Formula & Symmetry & Theory & Remark & Enthalpy of mixing ΔH_mix from the P4/mmm end members HfCo4Ga3 and HfNi4Ga3 [meV atom⁻¹] \\
\hline
Co2Ga3HfNi2 & P-4m2, #115 & TM & doubtful: the cell and its end members may not have kept one structure & 23.77 \\